DFT results

Calculations on CdPb2SeTe2 [I-4m2] with DFT (LDA) (remark: doubtful) yield an electron effective mass m* of 0.35 mₑ.
With LDA (VWN), we obtain for IrPbV [No. 216] (remark: doubtful) a directionally averaged hole effective mass (harmonic mean) of 0.407 mₑ.
With DFT-HSE06, we obtain for CaCo$_3$GeSn [No. 187] a N(E) within ~0.2 eV of E$_F$ of 0.407 states/eV per atom, a Hill-averaged shear modulus G$_H$ of 70.15 GPa, an aggregate Young's modulus Y (VRH) of 176.4 GPa, a C$_{11}$ of 178.3 GPa, a C$_{12}$ of 59.15 GPa and a C$_{13}$ of 97.67 GPa.
Calculations on Ti3Nb [Amm2] with DFT-r2SCAN yield a lattice parameter a of 9.221 Å, a unit-cell edge length b of 3.132 Å, a cell parameter along the c axis of 4.827 Å, a density of 5.635 g/cm3 and a ⟨d$_{NN}$⟩ of 2.813 Å.
With Stillinger-Weber (force field), we obtain for ordered Hg$_{0.8}$Zn$_{0.2}$S [No. 119] (uniaxially strained by -0.5% along [100]) a lowest ω$_{opt}$(Γ) (< 0 if imaginary) of 35.43 cm-1.
Calculations on BCo$_3$Zr [No. 221] with DFT (LDA) (remark: without LO-TO splitting) yield a maximum zone-center phonon frequency (no LO-TO splitting) of 718 cm-1.
Calculations on Ag$_2$CuRh [No. 99] (in the Ir$_2$RhCu lattice) with DFT-HSE06 yield a computed bandgap of 0.00 eV.
With DFT-r2SCAN, we obtain for Mg$_4$Se$_2$SnTe$_3$ [No. 160] (under biaxial strain of -2% in the (0001) plane) a lattice parameter a of 4.046 Å, a cell parameter along the c axis of 51.98 Å, a density of 5.115 g/cm3, a ⟨d$_{NN}$⟩ of 2.878 Å, a minimum distance from Te to its nearest neighbors of 2.912 Å and a longest Te bond length in the first coordination shell of 3.126 Å.